Within r2SCAN+rVV10, C3H14F5N (P-1) is found to have a nearest-neighbour H–F distance of 0.96 Å, a nearest-neighbour H–N distance of 1.03 Å and a nearest-neighbour C–H distance of 1.08 Å.
Ca₂AgGe₃ (Fddd, no. 70) was studied in r²SCAN, where its Ge–Ge nearest-neighbor distance equals 2.43 Å, its nearest-neighbour Ag–Ge distance equals 2.51 Å and its nearest-neighbour Ca–Ge distance equals 3.13 Å.
Sr₂AuSn (P4/mmm, no. 123) was studied in r²SCAN, where its nearest-neighbour Sr–Au distance equals 3.31 Å and its nearest-neighbour Sr–Sn distance equals 3.50 Å.
Within r²SCAN, Mn₃Ir (P4/mmm, no. 123) is found to have a Mn–Mn nearest-neighbor distance of 2.64 Å and a nearest-neighbour Mn–Ir distance of 2.65 Å.
Within r²SCAN, La₄Pd₁₂Au (Im-3m, no. 229) is found to have a nearest-neighbour Pd–Au distance of 2.64 Å, a Pd–Pd nearest-neighbor distance of 2.75 Å and a nearest-neighbour La–Pd distance of 3.06 Å.
Within r2SCAN+rVV10, Ba₄HfP₄ (P-43n, no. 218) is found to have a nearest-neighbour Hf–P distance of 2.49 Å and a nearest-neighbour Ba–P distance of 3.22 Å.
Li₄Pu₃ZrS₈ (R-3m, no. 166) was studied in r²SCAN, where its nearest-neighbour Zr–S distance equals 2.62 Å, its nearest-neighbour Li–S distance equals 2.70 Å and its nearest-neighbour Pu–S distance equals 2.77 Å.
MoF₃ (molybdenum(III) fluoride) (R-3c, no. 167) was studied in r2SCAN+U, where its nearest-neighbour Mo–F distance equals 2.06 Å.
Ta₄S₉Br₈ (I4mm, no. 107) was studied in r2SCAN+rVV10, where its S–S nearest-neighbor distance equals 2.06 Å, its nearest-neighbour Ta–S distance equals 2.46 Å and its nearest-neighbour Ta–Br distance equals 2.48 Å.
Within r²SCAN, Sc2Pt7Al12 (P-6) is found to have a nearest-neighbour Pt–Al distance of 2.51 Å and a nearest-neighbour Sc–Pt distance of 2.99 Å.
KAgZrTeSe₂ (P2₁/m, no. 11) was studied in r2SCAN+rVV10, where its nearest-neighbour Ag–Se distance equals 2.62 Å, its nearest-neighbour Zr–Se distance equals 2.73 Å, its nearest-neighbour Ag–Te distance equals 2.82 Å and its nearest-neighbour K–Se distance equals 3.26 Å.
Zr₂Ru₅ZnB₂ (P4/mbm, no. 127) was studied in r²SCAN, where its nearest-neighbour Ru–B distance equals 2.19 Å, its nearest-neighbour Ru–Zn distance equals 2.61 Å and its nearest-neighbour Zr–B distance equals 2.62 Å.